Within HSE06@PBE, Ge4N4OS (Cm) is found to have a computed smallest direct gap of 4.234 eV.
InGa5AlSb7 (R3m) was studied in r²SCAN (remark: doubtful: the gap is so narrow that the bands may be crossed or inverted), where its computed smallest direct gap equals 0.045 eV.
yttrium monoaluminate (YAlO<sub>3</sub>) (R-3c, rhombohedral) (+2% biaxial strain in the (0001) plane, other dimensions held) was studied in rSCAN, where its computed smallest direct gap equals 5.423 eV.
Within HSE06+D3(BJ), InCu<sub>7</sub>O<sub>4</sub> (C2/m, monoclinic) (-1% biaxial strain in the (001) plane) is found to have a computed smallest direct gap of 1.314 eV.
Within HSE06@PBE, cubic CsPbCl3 (Pm-3m) (-1.6% biaxial strain in the (001) plane) is found to have a computed smallest direct gap of 2.547 eV.
NaYAsBr (R3m) (-1% biaxial strain in the (0001) plane) was studied in HSE06, where its computed smallest direct gap equals 2.804 eV.
Within GW (G0W0 from PBEsol), Li<sub>2</sub>PdO<sub>2</sub> (Immm, orthorhombic) (-1.5% uniaxial strain along [010]) is found to have a computed smallest direct gap of 3.414 eV.
Within HSE06@PBE, hafnium zirconate (HfZrO<sub>4</sub>) (P-4m2, tetragonal) (+1.2% biaxial strain in the (001) plane) is found to have a computed smallest direct gap of 6.169 eV.